DFT results

HPO4²⁻ binding to [Mn(H2O)6]³⁺ in water to give [Mn(H2PO4)(OH)(H2O)4]⁺ with release of H2O, ligand, in any protonation state: phosphate by r2SCAN-D4/SMD//B3LYP-D4 with 12 explicit outer waters (remark: the same calculation in ωB97M-V/SMD missed its lab check; the method's mean absolute error on like measurements is 2.9 log units) → log10 of the binding constant at 25 °C 9.4